DFT results

DFT (r2SCAN) predicts that Co₅Ga₄Ge (P4/mmm, no. 123) has a ΔE_f of -0.13 eV atom⁻¹.
DFT (r2SCAN) predicts that PuPdPb (P6₃/mmc, no. 194) has a ΔE_f of -0.57 eV atom⁻¹.
r²SCAN+rVV10 gives CsK₂TlI₄ (P2/m, no. 10) a ΔE_f of -1.45 eV atom⁻¹.
DFT (r2SCAN) predicts that SrZnInGa₂ (Imm2, no. 44) has a ΔE_f of -0.43 eV atom⁻¹.
DFT (r2SCAN) predicts that WNi6Sb (Pmm2) has a ΔE_f of -0.04 eV atom⁻¹.
r²SCAN+rVV10 gives C₁₂H₁₀Cl₂N₂Zn (P1̄, no. 2) a ΔE_f of -0.16 eV atom⁻¹.
DFT (r2SCAN) predicts that Hf6SnSb2 (P-62m) has a ΔE_f of -0.44 eV atom⁻¹.
r²SCAN+rVV10 predicts that KCuI₂Br₆ (P1̄, no. 2) has a ΔE_f of -0.49 eV atom⁻¹.
r²SCAN+rVV10 gives KHfCl₁₄ (P1, no. 1) a ΔE_f of -1.00 eV atom⁻¹.
r²SCAN+rVV10 predicts that Ba2CuHfSe5 (Cmc21) has a ΔE_f of -1.60 eV atom⁻¹.
r²SCAN+U predicts that CdNpO₄ (Cmmm, no. 65) has a ΔE_f of -2.42 eV atom⁻¹.
r²SCAN+rVV10 predicts that GeSbSe (Pnna, no. 52) has a ΔE_f of -0.15 eV atom⁻¹.
DFT (r2SCAN) predicts that BaIn₂ (P6₃/mmc, no. 194) has a ΔE_f of -0.64 eV atom⁻¹.
DFT (r2SCAN) gives Sr₂BiCu₃O₆ (P4/mmm, no. 123) a ΔE_f of -1.56 eV atom⁻¹.
r²SCAN+rVV10 predicts that C₇H₁₁ClN₂O₂S (P1̄, no. 2) has a ΔE_f of -0.28 eV atom⁻¹.
DFT (r2SCAN) predicts that YRuAsO (P4/nmm) has a ΔE_f of -2.06 eV atom⁻¹.
DFT (r2SCAN) gives PtGeAs (Pbca) a ΔE_f of -0.47 eV atom⁻¹.
DFT (r2SCAN) predicts that NaNpMoO₆ (P3̄1c, no. 163) has a ΔE_f of -2.48 eV atom⁻¹.
r²SCAN+U predicts that SrFeF₅ (C2/c, no. 15) has a ΔE_f of -3.32 eV atom⁻¹.
r²SCAN+rVV10 gives Sr₆As₃O₂ (I4/mmm, no. 139) a ΔE_f of -1.91 eV atom⁻¹.
DFT (r2SCAN) gives CaScNi₂Si₄ (Amm2, no. 38) a ΔE_f of -0.68 eV atom⁻¹.
DFT (r2SCAN) gives RbIrWO₆ (Imma, no. 74) a ΔE_f of -1.72 eV atom⁻¹.
DFT (r2SCAN) gives BaMgZn (P6̄2m, no. 189) a ΔE_f of -0.12 eV atom⁻¹.
DFT (r2SCAN) predicts that La3FeIn (Pm-3m) has a ΔE_f of -0.16 eV atom⁻¹.
DFT (r2SCAN) predicts that Ba₂Ga₅Al₃ (P4̄m2, no. 115) has a ΔE_f of -0.42 eV atom⁻¹.
DFT (r2SCAN) gives La₃Cu₂Ag (P4/mmm, no. 123) a ΔE_f of -0.16 eV atom⁻¹.
DFT (r2SCAN) gives Co₁₃Ni₂ (P1̄, no. 2) a ΔE_f of 0.01 eV atom⁻¹.
r²SCAN+rVV10 gives MnPdTe₄ (P2/m, no. 10) a ΔE_f of -0.35 eV atom⁻¹.
DFT (r2SCAN) predicts that Nb6VSn (Pm-3) has a ΔE_f of -0.12 eV atom⁻¹.
r²SCAN+rVV10 gives Rb₂ZrBr₈ (C2/m, no. 12) a ΔE_f of -1.43 eV atom⁻¹.
DFT (r2SCAN) gives Sc12Ni5Bi (Immm) a ΔE_f of -0.40 eV atom⁻¹.
DFT (r2SCAN) predicts that Ni₃Ir₂ (R3̄m, no. 166) has a ΔE_f of 0.04 eV atom⁻¹.